Simulation summary

the reaction SiH3SiH2* → SiH3* + SiH2* on Si-terminated C54-TiSi2(111); rev-vdW-DF2 (remark: not checked against measurements); reaction energy (each species adsorbed separately) -0.20 eV
missing O atom with H added, near the boundary of amorphous Al<sub>2</sub>O<sub>3</sub> on amorphous InGaZnO<sub>4</sub>, 1.4 Å into the amorphous Al2O3 from interface 2; HISS (remark: one site in one model; the passivant doesn't stay bonded at the defect; includes a wider rearrangement of the stack; its depth differs with its charge; the same calculation in HSE06 missed its lab check); transition level above valence band of amorphous InGaZnO4 (+3/+1) 3.28 eV
gas-phase reaction CH3N(CH3)CHO → CH3N(CH2)CHO + H; a collision-limit estimate on ωB97M(2)//PBE0-D3(BJ) with Lindemann falloff (remark: not checked against measurements); log10 of an upper bound on the rate constant in s⁻¹ (300 °C, in 100 Pa of N2) -18.9
H/Si(111) (1 ML, one H on each top Si), F atom (in CHF2; bonded to C; one of 2 alike) of reacted CF2 (turned into CHF2 (with H from the slab, on Si)), coverage 0.87 per nm²; r2SCAN on r2SCAN+rVV10 geometries (remark: other products may be lower); Bader charge of F (ground state) -0.67 e; Bader charge of F (with the core hole, counting its charge) 0.05 e; adsorbate's gain of Bader electrons with the core hole (which overstates the charge transfer) 0.25
V_O defect in amorphous Ga<sub>2</sub>O<sub>3</sub>, 180-atom sample no. 3; HSE06 + transition-state theory with r2SCAN prefactors (remark: a learned potential made the glass; not checked against measurements); log10 of the defect's diffusivity in cm²/s (at 100 °C, Fermi level at the conduction band minimum, with trapping at charge 0) -31.3; log10 of the defect's diffusivity in cm²/s (at 200 °C, Fermi level at the conduction band minimum, with trapping at charge 0) -25.1; log10 of the defect's diffusivity in cm²/s (at 300 °C, Fermi level at the conduction band minimum, with trapping at charge 0) -21.0; log10 of the defect's diffusivity in cm²/s (at 400 °C, Fermi level at the conduction band minimum, with trapping at charge 0) -18.1
amorphous mixed oxide of indium, gallium and zinc in the atomic proportions 3:1:1, In atom (neighbours O at 2.09, 2.13, 2.17, 2.18, 2.21 and 2.55 Å; nearest metal In at 3.13 Å; 5.32 Å from the defect) at an O vacancy (charge +1; the missing O was bonded to 4 In; nearest metals In at 2.1 Å, In at 2.2 Å, In at 2.5 Å, In at 2.6 Å and In at 3.6 Å); HSE06 on r2SCAN geometries (remark: a learned potential made the glass; the structure isn't a minimum in HSE06; this form is never the stable one in HSE06); net s spin on the atom (in its PAW sphere) 0.002 electrons; net p spin on the atom (in its PAW sphere) 0.001 electrons; net d spin on the atom (in its PAW sphere) 0.000 electrons
the gas-phase dissociation Zn(acac)2 → Zn(acac) + acac, acac: acetylacetonato; PBE0-D3(BJ)//ωB97X-D3(BJ) (remark: not checked against measurements); bond dissociation energy at 0 K 4.19 eV
orthorhombic ZrSi (Cmcm, #63), stoichiometric crystal; RPBE + transition-state theory with r2SCAN vibrations (remark: the same calculation in r2SCAN missed its lab check on diffusion in compounds; a lower path may exist); Arrhenius activation energy at 300 °C of the net-transport (not tracer) diffusivity of whole formula units (along c) 5.27 eV; log10 of the net-transport (not tracer) diffusivity of whole formula units in cm²/s at 100 °C (along c) -71.1; log10 of the net-transport (not tracer) diffusivity of whole formula units in cm²/s at 300 °C (along c) -46.2; log10 of the net-transport (not tracer) diffusivity of whole formula units in cm²/s at 400 °C (along c) -39.3